DFT results

## Dy2MnTcO6 [P21/c], double counting: following, kelvin: 600
PBEsol+DMFT at 600 K, paramagnetic results
remark: 4f levels left out; 4f moments left out
energy gap from paramagnetic DMFT: 1.9 eV
largest long-lived local moment of the paramagnet along a single axis from dynamical mean-field theory: 4.80 μ_B
largest instantaneous local magnetic moment along one axis from DMFT: 4.79 μ_B

## hexagonal scandium tin nitride (Sc4SnN3) [P63/mmc]
r2SCAN meta-GGA results
heat of formation: -1.81 eV per atom

## orthorhombic barium magnesium oxide (BaMg2O3) [Immm]
r2SCAN meta-GGA results
heat of formation: -2.85 eV per atom

## CuZn2V2O8 [P-1]
HSE06 hybrid DFT results
remark: without scattering by spins
HSE06 lattice thermal conductivity in the a direction at room temperature from the phonon BTE: 6.77 W/(m·K)
b-axis lattice thermal conductivity at room temperature (HSE06, phonon BTE): 5.81 W/(m·K)
lattice thermal conductivity along the c axis at room temperature (BTE, HSE06): 4.02 W/(m·K)
directionally averaged lattice thermal conductivity κL of the isotopically pure crystal at room temperature from the HSE06 phonon BTE: 5.56 W/(m·K)
lattice thermal conductivity (LTC) along the highest-LTC direction, HSE06-BTE, 300 K: 7.15 W/(m·K)

## Sr3MnTi2O9 [P-3m1]
HSE06 hybrid DFT results
thermal-conductivity-weighted median phonon mean free path at room temperature from HSE06 BTE calculations: 4.8 nm
fraction of the scattering of heat-carrying phonons arising from four-phonon (4ph) processes in an HSE06 Boltzmann transport calculation at room temperature: 13.9 %

## chalcopyrite AGS
r2SCAN meta-GGA results
lattice contribution to the thermal conductivity at room temperature, maximized over direction (Boltzmann equation, r2SCAN functional): 1.08 W/(m·K)

## monoclinic zinc tungsten oxide (Zn2WO4) [C2/c]
r2SCAN+U results
modulus of rigidity: 45 GPa
elastic modulus: 117 GPa

## Sn4SbTe3 [I4/mmm]
linear response in PBEsol results
total EPC strength: 0.58

## LaHI2 [P63/mmc]
HSE06+D3 results
calculated Eg: 3.92 eV

## trigonal magnesium indium telluride (Mg2In2Te5) [P-3m1]
r2SCAN+rVV10 results
calculated smallest direct band-gap energy Eg,dir: 0.87 eV

## monoclinic lanthanum molybdenum nitride (LaMoN3) [C2/c]
HSE06 hybrid DFT results
calculated Eg: 3.08 eV

## hexagonal lithium calcium nitride (Li2Ca3N6) [P63/mcm]
r2SCAN meta-GGA results
remark: the magnetic order is undecided
net magnetic moment μ: 0.03 μ_B/atom

## tetragonal lithium chromium fluoride (Li2CrF6) [P42/mnm]
HSE06 hybrid DFT results
highest Γ-point phonon frequency without LO–TO splitting (HSE06): 717 cm⁻¹
IR intensity of the strongest mode (HSE06): 1115 km/mol per formula unit
HSE06 total integrated infrared absorption intensity per unit volume: 38.27 km/mol per Å³
fraction of the total IR intensity in the strongest line (HSE06): 31 %
wavenumber of the most intense infrared band calculated with HSE06: 570 cm⁻¹

## SrAu2Ga2 [P4/nmm]
r2SCAN meta-GGA results
volume: 21.4 Å³ per atom

## orthorhombic neodymium boride (NdB) [Cmcm]
isotropic Eliashberg theory in r2SCAN results
isotropic Eliashberg Tc: 1.1 K

## orthorhombic neodymium rhodium germanide (Nd3Rh2Ge2) [Pbcm]
DFT (PBEsol) results
f → unoccupied band transition energy within Hubbard-I: 4.6 eV